Computed values

diindium pentatelluride [I4/m]; vdW-DF-C09; formation energy from the elements: -0.19 eV atom⁻¹ [measured: In2Te5 (phase not stated): formation enthalpy = -191.7 kJ/mol]
B2NbTi [Amm2]; LDA (remark: doubtful: it includes the strain energy of another functional's geometry); formation energy from the elements: -0.90 eV atom⁻¹
Mo3ReS8 [Pm], two-dimensional crystal, thickness 1 layer; PBE+D3(BJ); formation energy from the elements: -0.75 eV atom⁻¹
CdPdTiZn [Pmm2]; PET-MAD-S 1.6 (machine-learned potential); formation energy from the elements: -0.23 eV atom⁻¹
Ge5Si7 [R3]; MACE-MPA-0 (machine-learned potential); formation energy from the elements: 0.02 eV atom⁻¹
ordered Na0.25Li0.75H [Pm-3m]; PET-OMAD-S (machine-learned potential); formation energy from the elements: -0.33 eV atom⁻¹
ordered Sn0.5Ge0.5 [I-4m2]; optB86b-vdW (remark: doubtful: it includes the strain energy of another functional's geometry); formation energy from the elements: 0.07 eV atom⁻¹
Li2CdSiO4 [C2221]; PBE; formation energy from the elements: -2.18 eV atom⁻¹